{"compound": "TlCuCoCl₄", "space_group": "I4̄", "method": "r2SCAN+U+rVV10", "calculated band gap [eV]": 1.40}